DFT results

An In atom (bonded to 5 O and 1 H; to 6 O without the defect; 2.30 Å from the defect) at an O vacancy holding one H (charge +1; as H on metal; the missing O was bonded to 2 In, 1 Ga and 1 Zn; nearest metals Ga at 1.8 Å, In at 2.2 Å, In at 2.3 Å, Zn at 2.4 Å and In at 3.6 Å) in a-InGaZnO4 obtained at a quenching rate of 270 K ps⁻¹ was studied in r²SCAN (remark: such values missed their lab check, which had only other elements; a learned potential made the glass), where its ¹¹⁵In quadrupolar coupling constant C_Q equals 213 MHz and its quadrupole asymmetry parameter η equals 0.20.
Within HSE06 ΔSCF on r²SCAN geometries, the Y_Zn defect in ZnO (charge +1, atom: O with 3 Zn at 2.00 Å and 1 Y at 2.15 Å, 2.2 Å from the defect) (remark: such values missed their lab check) is found to have an O 1s core-level binding energy shift from the defect-free crystal of 0.60 eV.
Within transition-state theory on r²SCAN+rVV10, the reaction MoCl5 → MoCl4* + Cl* at a full inhibitor layer of trichloro(propyl)silane (bound by Si(nPr)Cl3 → SiC3H7* + 3 Cl*; 1.3 per nm²) on bare W(110) surface (1.48 nm² cell, gas at 10 Pa) (remark: not checked against measurements; from a constrained structure, not a true saddle; the inhibitors move aside, over an unknown barrier; with estimated vibrations) is found to have a lg of the reactive collision probability at the surface at 400 °C of 0.0.
the dissociation of adsorbed SiI into adsorbed I and Si on Si-terminated tetragonal MoSi2(112) was studied in harmonic transition-state theory on r²SCAN+rVV10//rev-vdW-DF2 (remark: the same calculation in rev-vdW-DF2 missed its lab check on barriers; the surface itself rearranges), where its log10 of the rate constant of the forward reaction in s⁻¹ at 200 °C equals 10.9, its log10 of the rate constant of the forward reaction in s⁻¹ at 300 °C equals 11.1 and its log10 of the rate constant of the forward reaction in s⁻¹ at 400 °C equals 11.3.
Within HSE06 on r²SCAN geometries, the P63mc phase of ZnO incorporating 2.6×10²¹ Se atoms per cm³ in place of 6.25% of its O atoms (periodic array of neutral dopants, at the undoped r2SCAN lattice, no spin-orbit coupling) (remark: not checked against measurements; the valence band edge is ill-defined) is found to have a theoretical mean energy of the lowest Se p level in the gap (above the valence band edge) of 0.070 eV, a theoretical bottom of the lowest Se p level in the gap (above the valence band edge) of -0.22 eV, a theoretical top of the lowest Se p level in the gap (above the valence band edge) of 0.30 eV, a filling of the lowest Se p level in the gap of 100 % and a share on Se of the lowest Se p level in the gap of 33 %.
An ordered monolayer of the phosphonic acid C4H11O3P (R-PO(OH)2 → RPO3* + H2, R = butyl) on pristine Co(0001) (3.17 molecules per nm², 1 per cell) was studied in rev-vdW-DF2 (remark: this kind of calculation missed its lab check; such changes were mostly too negative), where its ΔΦ equals -1.33 eV.
Within transition-state theory on optB88-vdW//r²SCAN+rVV10, the reaction O-H* + Ru(EtCp)(dmpd) → O-Ru(EtCp)* + Hdmpd (Ru(EtCp)(dmpd) = (2,4-dimethylpentadienyl)(ethylcyclopentadienyl)ruthenium) at a full inhibitor layer of (dimethylamino)trimethylsilane (bound by SiMe3(NMe2) + H* → SiC3H9* + C2H7N; 2.8 per nm²) on amorphous SiO2 surface with an OH density of 4.1 nm⁻² (1.45 nm² cell, gas at 10 Pa) (remark: not checked against measurements; from a constrained structure, not a true saddle; one patch of a glass that a learned potential made; the slab has a lower form; with estimated vibrations) is found to have an Arrhenius activation energy Ea with the adsorbed state as initial state, T = 250 °C of 2.52 eV, a common logarithm of the forward reaction rate coefficient (per second, from the adsorbed state) at 250 °C of -10.9, a log10 kr (reverse reaction, kr in s⁻¹) at 250 °C of 8.4 and a lg of the reactive collision probability at the surface at 250 °C of -23.3.
Within r²SCAN+rVV10, Mg-doped wurtzite ZnO with Mg on 50% of cation sites ((0001) film at +3% biaxial strain, one quasi-random Zn24Mg24O48 cell, single domain) (remark: this method missed its lab check) is found to have an effective d33 of a film clamped by its substrate, along the film normal of 32.93 pm/V.
the gas-phase reaction SiI3N(C(CH3)(NCH(CH3)2))(CH(CH3)2) → CH3CH(CH3)NC(CH3)NC(CH3)CH3 + SiHI3 was studied in ωB97M-V//PBE0-D3(BJ) (remark: this method missed its lab check on main-group barriers), where its ΔH‡(298 K), single step equals 210.0 kJ/mol.
Within r²SCAN on r²SCAN+rVV10 geometries, an S atom (in C2H5S; bonded to C, and to 3 Ru of the surface) of the adsorbed product of the step EtSH → SEt* + H* (EtSH dissociates at a bond to H) on pristine Ru(0001) (coverage 0.99 per nm²) (remark: the product may have lower forms) is found to have a Bader atomic charge q(S) in the electronic ground state of -0.33 e, a net Bader charge of the core-ionized sulfur atom, core-hole charge included of -0.37 e and a number of electrons gained by the adsorbate on core-hole formation from Bader analysis, which overestimates the charge transfer of 0.89.
Within LAK on r²SCAN geometries, a Zn atom (neighbours O at 1.90, 1.91 and 1.95 Å; H at 1.85 Å; nearest metal In at 3.04 Å; 1.85 Å from the defect) at an O vacancy holding two H (charge +2; as one H on metal and a hydroxyl; the missing O was bonded to 2 In and 2 Zn; nearest metals Zn at 1.9 Å, In at 2.0 Å, In at 2.3 Å, Zn at 3.0 Å and Zn at 3.5 Å) in amorphous In-Zn oxide (In:Zn = 1:2) (remark: such values missed their lab check; a learned potential made the glass) is found to have a ⁶⁷Zn quadrupolar coupling constant C_Q of 30.5 MHz and a quadrupole asymmetry parameter η of 0.49.
Within HSE06 ΔSCF, an In atom (bonded to 1 H at 1.80 Å, 2 O at 2.23 to 2.39 Å and 2 As at 2.59 to 2.63 Å; 1.0 Å into the InAs from the interface) in a stack of Al2O3 on InAs(001) (In-term.) (remark: atoms' shifts narrowly missed their lab check; one small model of the interface) is found to have an indium 3d binding energy minus its average over the interior of the InAs of -0.17 eV.
AlF2I adsorbed on Al/Co-terminated CoAl(110) was studied in rev-vdW-DF2 (remark: a pose with a barely broken bond is lower; some starts fell apart, so it may be short-lived), where its change in zero-point vibrational energy (ZPVE) upon adsorption equals 0.02 eV, its net Bader charge of the adsorbate equals -0.41 e, its change in work function due to adsorption of one adsorbate per 0.91 nm² equals 0.55 eV and its highest unscaled harmonic adsorbate frequency ω_max equals 520 cm^-1.
Within r²SCAN ΔSCF on r²SCAN+rVV10 geometries, a surface Si atom (bonded to O and 2 Si, and to Cl of the adsorbate; 1.5 Å below the adsorbate-free surface's top heavy atom) beside reacted Cl2 (split into 2 × Cl (on Si)) on Si(100)-(2×1), with one OH and one H on each dimer, and every OH on the same side of the row (coverage 0.85 per nm²) (remark: other products may be lower) is found to have a BE(Si 2p3/2) relative to E_vac of the surface prior to adsorption (single-line experimental calibration) of 105.42 eV, a Si 2p3/2 core-level shift with respect to the substrate line of 1.85 eV, a ΔBE_initial(Si 2p3/2) vs. substrate peak of 1.21 eV and a screening component of the substrate-referenced silicon 2p3/2 binding-energy shift of 0.64 eV.
The Ru impurity on the (100) surface of Cu (Fm-3m) (unreconstructed, with the step along [011], on the vicinal (9 -1 1) surface with terraces 11.4 Å wide, one Ru per 7.6 Å of step, with Ru in place of a step-edge Cu atom) was studied in RPBE on rescaled PBEsol geometries (remark: relaxed with another moment than this method's), where its local magnetic moment on Ru equals 1.3 Bohr magnetons.
Within rev-vdW-DF2, an ordered monolayer of the phosphonic acid C10H6F17O3P (R-PO(OH)2 → RPO3* + H2, R = 1H,1H,2H,2H-perfluorodecyl) on bare TiN(100) (3.2 molecules per nm², 2 per cell) (remark: this kind of calculation missed its lab check; such tilts were far too large) is found to have a mean tilt angle θ of the tails relative to the surface normal of 33 deg.